Q: What does HSE give for a (101) slab of tetragonal Na$_3$PS$_4$ (outermost layer half a plane of Na, subsurface Na, from the bulk band edges)?
A: The ionisation energy is 4.90 eV.

Q: What does HSE give for a (11$\bar{2}$2) slab of Al$_2$(HPO$_3$)$_3$ (No. 176) (outermost layer H, subsurface 2 O (out of PO$_3$), Al$_2$HPO$_2$ (out of Al$_2$HP$_2$O$_2$), O, P (out of Al$_2$HP$_2$O$_2$), PO (out of PO$_3$), H and 2 O, from the bulk band edges)?
A: The ionisation energy is 8.40 eV.

Task: estimate the HSE result for a (001) slab of Mg$_2$SnSiAs$_4$ (No. 82) (outermost layer half a plane of As, subsurface MgSn, from the bulk band edges).
Answer: ionisation energy 5.62 eV

Q: What does HSE give for the (001) surface of anglesite (PbSO4) (Pnma) (ending in 2 O over S, from the bulk band edges)?
A: The ionisation energy is 8.12 eV.

Q: What does r²SCAN give for a (111) slab of FeGa$_3$ (No. 136) (outermost layer Ga, subsurface 2 Ga, from the bulk band edges)?
A: The ionisation energy is 4.77 eV.

Q: What does HSE give for the (10-12) surface of FePtSbO6 (P-31c) (ending in 2 O over 2 O and PtSb, from the bulk band edges)?
A: The ionisation energy is 7.95 eV.

Task: estimate the HSE result for a (10$\bar{1}$4) slab of CdCN$_2$ (No. 166) (outermost layer N, subsurface CdC, from the bulk band edges).
Answer: ionisation energy 6.07 eV

Q: What does r²SCAN give for the (001) surface of Ba5Bi2O9(O2) (C2) (ending in half a plane of O over Ba, O and 2 O, from the bulk band edges)?
A: The ionisation energy is 3.23 eV.